Simulation summary

With PBEsol ΔSCF on r²SCAN+rVV10 geometries, we obtain for a surface Pd atom (bonded to 9 Pd, and to Si of the adsorbate; 0.1 Å above the adsorbate-free surface's top heavy atom; Pd-Pd 2.73 to 2.80 Å, Pd-adsorbate Si 2.61 Å) beside reacted SiH2Cl2 (split into Cl2Si (on Pd) and 2 × H (on Pd)) on clean Pd(111) (adsorbate coverage of 0.95 per nm²) (remark: its lab check passed, but had no case like this; other products may be lower) a BE(Pd 3d5/2) relative to the Fermi edge with single-line experimental calibration of 335.06 eV and a binding energy offset of the palladium 3d5/2 photoemission peak from the substrate's own peak of -0.02 eV.